First-principles data

Task: estimate the r²SCAN+rVV10 result for TaZrS4 (space group C2/m).
Answer: ε′(633 nm) 9.2 and optical dielectric constant (imaginary part, 633 nm) 7.5

Task: estimate the r2SCAN result for CuMg4Y (space group Pmma).
Answer: interband ε2 at 0.5 eV 75, interband ε2 at 0.75 eV 57, interband ε2 at 1 eV 51, interband ε2 at 1.25 eV 43, interband ε2 at 1.5 eV 35 and interband ε2 at 2 eV 18

Task: estimate the r²SCAN+rVV10 result for AlCsH (space group R-3m).
Answer: modulus of the aluminum nuclear quadrupole coupling e²Qq/h 2.08 MHz, highest Al NQR frequency 0.625 MHz, hydrogen electric field gradient (Vzz) 0.68 ×10²¹ V/m², H quadrupolar asymmetry parameter ηQ 0.00, modulus of the hydrogen nuclear quadrupole coupling e²Qq/h 0.047 MHz and highest H NQR frequency 0.035 MHz

Q: What does r2SCAN give for Zr2Ir (space group Pnma)?
A: The occupation n_4d per Zr atom is 3.0, the EF-referenced center of mass of the occupied Zr 4d partial DOS is -2.32 eV, the occupation n_5d per Ir atom is 7.9 and the EF-referenced center of mass of the occupied Ir 5d partial DOS is -3.35 eV.

Task: estimate the r²SCAN+rVV10 result for SnRbGeTe3 (space group Cmcm).
Answer: ε′(633 nm) 10 and optical dielectric constant (imaginary part, 633 nm) 8.9

Task: estimate the r²SCAN+U result for manganese aluminate spinel (space group Fd-3m).
Answer: mean Bader charge on manganese atoms 1.48 e, mean Bader charge on aluminum atoms 2.58 e and mean Bader charge on oxygen atoms -1.66 e

Q: What does r²SCAN+rVV10 give for C6H10N3O11P2Tb (space group C2/c)?
A: The me* at 4° from c is 8.2 m0, the me* at 4° from the (100) plane normal is 21 m0 and the effective electron mass in the b direction is 30 m0.

Q: What does r2SCAN give for SrIn2SnCl6 (space group R3)?
A: The r²SCAN bandgap excluding SOC is 3.01 eV.